Calculated properties

According to a mean-field microkinetic model on optB88-vdW//rev-vdW-DF2 (worse than guessing on published processes), the thermal ALD cycle Co(CH2CHCH2)(CO)3 → purge → Si2H6 → purge for CoSi2 on the Si-terminated (111) surface of CoSi2 (doses: 10 Pa for 2 s then 100 Pa for 10 s, with 5 s purges) (remark: this model missed its lab check; growth from the precursor alone may be false; the model has no sink for the precursor's carbon, so any that stays limits growth; unlimited, CVD-like growth from an endless supply of gas, with solid C favoured; the amount may depend on the film's assumed reach) has a net Co gain per ALD cycle at a substrate temperature of 400 °C of 24 atoms/nm² and a net Si gain per ALD cycle at a substrate temperature of 400 °C of 49 atoms/nm².